clean (101) face of TiO₂ in the anatase structure, surface Ti atom (bonded to 5 O, and to Cl of the adsorbate; 0.8 Å below the adsorbate-free surface's top heavy atom; one of 2 alike) beside reacted SiHCl3 (split into Cl2HSi (on O and Ti) and Cl (on Ti)), at a coverage of 0.86/nm² by r2SCAN ΔSCF on r2SCAN+rVV10 geometries (remark: its lab check passed, but had no case like this; its calibration, in a metal, may not carry over; other products may be lower; less sure for a transition metal in a compound) → Ti 2p3/2 core ionization energy (relative to the vacuum level of the surface with no adsorbate, calibrated using one experimental peak) 463.24 eV
P on the Si site near the interface of Si₄O₅N₂ on Si(001), in the silicon, 1.0 Å away from interface 1 by TASK (remark: one site in one model; a metastable level in HSE06; the same calculation in HSE06 missed its lab check) → E_t − E_v (+1/0), Si 0.99 eV, E_t − E_v (0/-1), Si 0.87 eV
AlN(10-10), with one OH on each top Al and one H on each top N, surface O atom (bonded to Al, and to Ti of the adsorbate; level with the adsorbate-free surface's top heavy atom) beside the adsorbed product of the step O-H* + Ti(NMe2)4 → O-Ti(NMe2)3* + HNMe2, coverage 1.08 per nm² by HSE06 ΔSCF on r2SCAN+rVV10 geometries (remark: its lab check passed, but had no case like this; the surface is metastable, as it has a lower form; the product may have lower forms) → O 1s core ionization energy (relative to the vacuum level of the surface with no adsorbate, calibrated using one experimental peak) 534.96 eV
Ru(0001) with 0.25 ML of O in hcp hollows, (2×2), band of the antisymmetric Ru-O stretch of O bonded to C and three Ru (one mode per cell) at the reacting site after the step MeOH → OMe* + H* (MeOH dissociates at a bond to H), computational cell 1.0 nm² in area by DFT-PBEsol (remark: the product may have lower forms) → mean length of the bonds involved in the stretch 2.128 Å
H-passivated Si(111) (one H per top-layer Si) after substitution of I for H at 0.9 nm⁻², recoil ejection of SiI from the surface, single trajectory, recoil energy 30.81 eV, whole SiI group kicked along the outward surface normal, 3 Si–Si bonds to the surface, group's Si atom 2.49 Å below the topmost atom, 1.15 nm² cell, 0 K by r2SCAN molecular dynamics → restoring force on SiI at 63.31 fs 1.49 eV/Å, restoring force on SiI at 73 fs 1.01 eV/Å
gas-phase reaction MoH2Cp2 + SiH(NH2)3 → MoH3Cp + Si(NH2)3(cyclo[CHCHCHCHCH]), second reactant: a molecular model of a hydride on nitride; surface modeled: silicon nitride by r2SCAN-D4//ωB97X-D3(BJ) (remark: not checked against measurements) → heat of reaction ΔH at 298 K 293.7 kJ/mol
H adsorbed on clean GaAs(110), coverage 17.7 nm⁻², periodic surface cell, 1.35 nm² in area by r2SCAN+rVV10 (remark: a rebuilt layer, which a real surface needn't reach) → total number of ruptured back bonds in the cell 8
SiO₂(101) (α-cristobalite, 4.9 single silanols/nm²), loss peak (mostly the bend of OH bonded to Hf and Si) in the infrared difference spectrum (after less before, reacting groups only, field normal to the surface, 20 cm-1 line width) of the step O-HfCl3* + iPrOH → O-HfCl2(OiPr)* + HCl (earlier: HfCl4 binds at O-H and loses Cl as HCl), computational cell 1.6 nm² in area by r2SCAN+rVV10 (remark: not checked against measurements; the product may have lower forms) → IR band strength lost per cell, taken as that of one line with the same peak amplitude 110 km/mol
bare WC(0001), ending in W, ordered monolayer of the thiol C8H18S (R-SH → RS* + ½ H2, R = octyl), 5.47 molecules per nm², 2 per cell by rev-vdW-DF2 (remark: this kind of calculation missed its lab check; such tilts were far too large) → average tail tilt angle from the surface normal 30 deg
hexagonal La₂O₃, H interstitial defect next to a H interstitial defect (Hᵢ–Hᵢ), charge 0, C2h symmetry, local vibrational mode: the highest of 4, mainly a stretch of H-H by RPBE at r2SCAN's lattice → harmonic vibrational wavenumber 4163 cm-1
BAs (space group F4̄3m, #216), compression ∥ [110], all other σ_ij = 0 by DFT (r2SCAN) → ε_trans along [001] at ε_axial = −12% 2.6 %, ε_trans along [001] at ε_axial = −14% 2.7 %, ε_trans along [001] at ε_axial = −16% 2.8 %, ε_trans along [001] at ε_axial = −18% 2.8 %, ε_trans along [001] at ε_axial = −18.5% 2.6 %, ε_trans along [001] at ε_axial = −20% 2.9 %
SiC (space group F4̄3m, #216), Si-site Ga in the core of the 30° Si-core Shockley partial, Burgers vector 1/6⟨112⟩, line along ⟨110⟩, glide plane (111), core structure: glide set, with its core atoms paired along the line, one defect per 12.3 Å of line by DFT (r2SCAN) (remark: this method missed its lab check in Si) → defect–dislocation binding energy at midgap E_F, q = +1 at the core and q = -1 in the bulk, positive for attraction 0.97 eV, dislocation binding energy of the defect with charge 0, positive if attractive 1.30 eV, dislocation binding energy of the defect with charge -1, positive if attractive 0.43 eV
amorphous In-Ga-Zn oxide (In:Ga:Zn = 1:3:2), interstitial H (charge +1) by DFT (r2SCAN) (remark: not checked against measurements; a learned potential made the glass; without the cell's charged background, about 0.2 eV higher per unit of positive charge; with the core hole its sign may differ; some sites include a lasting rearrangement of the glass) → site-averaged initial-state chemical shift of the O 1s binding energy (mean for O up to 4 Å from the defect, OH groups excluded, relative to their own defect-free values, 35 defect sites) 0.12 eV, O 1s core-level shift ΔE_B in the initial-state approximation, averaged over O within 4 Å of the defect excluding hydroxyl groups and referenced to those atoms without the defect (lowest value among 35 sites) -0.08 eV, initial-state O 1s BE shift (avg. over non-OH O within 4 Å of the defect vs. same atoms without it, max. of 35 sites) 0.26 eV
Al3Ti (space group I4/mmm), free-standing 0.43 nm diameter [001] nanowire, D022 structure, 8 atoms per repeat, as Al6Ti2 by DFT (r2SCAN) (remark: partly reconstructed from the ideal cut; magnetic here, unlike the bulk, perhaps spuriously; another spin state competes) → maximum atomic magnetic moment 1.63 μB, lowest signed atom-resolved magnetic moment (positive along the largest moment) -0.06 μB, sum of local magnetic moments per 8-atom cell 3.14 μB
monoclinic (P21/c) HfO2 with Sc on 12.5% of the cation sites and compensating vacancies on 3.12% of the O sites, clamped to the polar phase's (001) plane at 0% biaxial strain, in its own lowest orientation, one quasi-random Hf28Sc4O62 cell by DFT-PBEsol (remark: not checked against measurements) → direction-averaged clamped-strain static permittivity 17.7, out-of-plane static dielectric constant (constant strain, long axis parallel to the film normal, twofold axis perpendicular to it) 15.6, mean optical dielectric constant 4.89, ε_min^S (static, smallest principal value) 15.1, intermediate principal clamped static permittivity ε^S 18.9, maximum principal static dielectric constant, strain-clamped 19.0
homogeneous gas reaction in which WH₃Cl₃ and SiH₄ swap ligands to yield WH₄Cl₂ and SiH₃Cl by transition-state theory with Eckart tunneling on ωB97M-V//ωB97X-D3(BJ) (remark: not checked against measurements) → log10 k at 100 °C (high-pressure limit, k in cm³ molecule⁻¹ s⁻¹) -22.5, log10 k at 200 °C (high-pressure limit, k in cm³ molecule⁻¹ s⁻¹) -20.5, log10 k at 300 °C (high-pressure limit, k in cm³ molecule⁻¹ s⁻¹) -19.2, log10 k at 400 °C (high-pressure limit, k in cm³ molecule⁻¹ s⁻¹) -18.3
m-HfO₂, substitutional Ta impurity at the Hf site next to a H interstitial defect (Ta_Hf–Hᵢ), charge -1, C1 symmetry, local vibrational mode: the 2nd highest of 3 by HSE06 at r2SCAN's lattice → harmonic vibrational wavenumber 1299 cm-1
a-Si₃N₄ with 4.3 NH₂/nm² and 4.3 NH/nm², etch step (*N)2SiF2 + HCl(g) → (*N)SiClF2 + *NH (HCl breaking the Si-N back bond; once the site has reacted with 1 HF), at the silicon atom that originally has 1.59 and 1.60 Å Si-F bonds and 1.71 and 1.73 Å Si-N bonds, losing the 1.71 Å bond, 1.16 nm² per cell by HSE06-D3(BJ)//r2SCAN+rVV10 (remark: r2SCAN+rVV10 missed its lab check on barriers; a higher saddle may lie on the way; its edge-sharing tetrahedra may be unusually reactive; one patch of a glass that a learned potential made; one site of one small amorphous model; the saddle covers only a later part of the step; the saddle may be that of another motion; the surface is metastable, as it has a lower form) → transition state energy E_TS referenced to the free reactants 0.54 eV
zincblende CdTe, H interstitial defect (Hᵢ), total magnetic moment 1 μB for q = 0 and 0 μB for q = -1 by HISS (remark: one charge is never the lowest (negative U); from an extrapolated curve; such values missed their lab check) → ΔE_rel at q = -1, initial geometry q = 0 1.59 eV
substitutional vanadium on an tungsten site in a-W₅₀Si₂₀N₃₀, unweighted average over sites by DFT (r2SCAN) (remark: not checked against measurements; a learned potential made the glass) → energy of substitution with V and W chemical potentials taken from the bulk elements -1.21 eV
amorphous In-Ga-Zn-O (In:Ga:Zn = 1:2:1), Ga atom (with a share of the trapped electrons; neighbours O at 1.86, 1.87 and 1.89 Å; nearest metal Ga at 2.49 Å; 5.09 Å from the defect) at interstitial H (charge -1; as a hydroxyl; nearest metals Zn at 2.3 Å, Ga at 2.6 Å, In at 2.7 Å, In at 2.7 Å and In at 2.8 Å) by DFT (r2SCAN) (remark: a learned potential made the glass; metals trap two of the electrons, and in HSE06 such forms are almost never as stable as charge +1; includes a lasting rearrangement of the glass) → Δn_s in the atomic sphere relative to the same atom without the defect 0.08
one carbon atom introduced into the amorphous Ta₄N structure, single cell, most stable site, Ta neighbors at 2.14, 2.16, 2.21, 2.24, 2.27, 2.30 Å, ZPE not included by DFT (r2SCAN) (remark: not checked against measurements; the glass itself settled at a site, which makes this unsure; a learned potential made the glass) → E_s at the most stable site per atom (diamond reference) -1.75 eV
diffusion of hydrogen atoms along the Σ9 coincidence-site-lattice symmetric tilt boundary (114)[11̄0] in fcc iridium by DFT (r2SCAN) (remark: this method missed its lab check) → substitutional hydrogen energy relative to the most stable hydrogen state there 0.81 eV, relative stability of the H interstitial (energy above the lowest-energy H state there) 0.00 eV
2H-phase WS₂ (P63/mmc) with 1% Se-for-S substitution (dopant concentration 3.7×10²⁰ cm⁻³), layered crystal in bulk form, neutral dopant superlattice, r2SCAN+rVV10 cell parameters of the undoped host, SOC excluded by TASK on r2SCAN+rVV10 geometries (remark: not checked against measurements) → change in VBM energy due to doping, with the host atom cores as reference -0.001 eV, Bloch spectral weight of the VB edge 100 %, Se contribution to the valence band maximum 0.2 %, host-core-aligned shift of the conduction band minimum (CBM) with doping -0.005 eV, unfolded spectral weight of the conduction band minimum 100 %, Se contribution to the conduction band minimum 0.4 %
adsorbate-free Au(111) surface, ordered monolayer of the amine C18H39N (R-NH2 → RNH2*, R = octadecyl), molecules packed at 3.92 per nm², 2 to a cell by rev-vdW-DF2 (remark: not checked against measurements; without the herringbone reconstruction; not every molecule is bonded to the surface) → monolayer formation energy per molecule from the uncoated substrate and the vapor (negative values favorable) -2.01 eV, reaction energy per unit area relative to the uncoated surface and gas-phase molecules (negative = favorable) -7.9 eV/nm²
diamond-cubic Ge (space group Fd-3m), Al on Ge's site next to Ga on Ge's site, net spin 1 μB at charge -1 and 0 μB at charge -2 by DD-r2SCAN (remark: the pair isn't bound at some charges; such values missed their lab check) → energy of the effective phonon mode at charge -1, 1D configuration coordinate for the -1/-2 transition 11 meV, ΔE_rel at q = -2, initial geometry q = -1 0.13 eV, Huang–Rhys factor for lattice relaxation after the charge-state change -1 → -2, evaluated in charge state -2 6.8, energy of the effective phonon mode at charge -2, 1D configuration coordinate for the -1/-2 transition 19 meV, luminescence band width at 0 K for capture of an electron by the defect with charge -1 0.14 eV
InGaZnO₄ (space group P2/m, #10), substitutional N impurity at the O site next to a substitutional N impurity at the O site (N_O–N_O), Ga and Zn ordered in rows, charge -1, spin 1/2, on the O site with 2 Ga and 2 Zn at a mean 2.03 Å and the O site with 2 Ga and 2 Zn at a mean 2.03 Å, about C1 symmetry, nucleus: In with 6 O at 2.15 to 2.22 Å, 3.23 Å from the atom with the most spin by DD-PBE0 on HSE06 geometries → ¹¹⁵In nuclear quadrupole coupling constant 153 MHz, spin density integrated over the atom's Voronoi cell -0.001 electrons
amorphous Y2O3, one triplet O2 molecule, at one cell's bottleneck, centred 1.78 Å from the nearest atom of the undisturbed glass, closest contact O to O 2.12 Å by r2SCAN+rVV10 (remark: not checked against measurements; a learned potential made the glass; bonds of the glass change; the search can miss sites where the gas takes an electron or reacts; for the intact gas, which may also react with the glass; the gas reacts beyond the saddle; the gas is partly an ion, which semilocal DFT favours; some of the gas's spin passes to the glass; a lower path may be missing; counted from a lower form of the glass; the top is approximate, as no saddle converged) → overall diffusion barrier along the optimal minimum-energy path (MEP) through the glass, referenced to the lowest-energy site 2.83 eV
Zn_Al near the a-Al₂O₃/a-In₃GaZn₂O₈ interface, distance to interface 1 = 0.3 Å, in a-Al₂O₃, O coordination number 4 by HISS (remark: one site in one model; shallow levels aren't counted) → stable charge state at the VBM of amorphous In₃GaZn₂O₈ 1 e, q at E_F = E_CBM of amorphous In₃GaZn₂O₈ -1 e
initially adsorbate-free Al(100) slab with F added at an areal density of 12.6 nm⁻², recoil ejection of Al from the surface, kick along the outward normal to the Al atom, which has 6 Al-F and 2 Al-Al bonds to the surface and lies 1.16 Å below the highest atom, 1.27 nm² cell at 0 K, one trajectory after a recoil of 13.11 eV by r2SCAN molecular dynamics → instantaneous E_k of Al in the surface-normal direction at 62.16 fs 2.52 eV, instantaneous E_k of Al in the surface-normal direction at 73.31 fs 1.91 eV, instantaneous E_k of Al in the surface-normal direction at 89.49 fs 1.16 eV, instantaneous E_k of Al in the surface-normal direction at 108.47 fs 0.83 eV, instantaneous E_k of Al in the surface-normal direction at 131.36 fs 0.61 eV
prereaction complex for the insertion RhCl₃(g) + SiHCl(g) → Rh(SiHCl₂)Cl₂(g), in the singlet electronic state by PBE0-D3(BJ)//ωB97X-D3(BJ) (remark: not checked against measurements; a ground state's spin is unsure) → relative enthalpy ΔH at 298 K (isolated reactants taken as zero) -119.8 kJ/mol
a-InZnO (In:Zn = 1:5), Zn atom (bonded to 4 O at 1.91 to 2.04 Å) (the lower in coupling of 2 such), melt-quench model no. 3, without defects by LAK on r2SCAN geometries (remark: such values missed their lab check; a learned potential made the glass) → C_Q(⁶⁷Zn) 21.9 MHz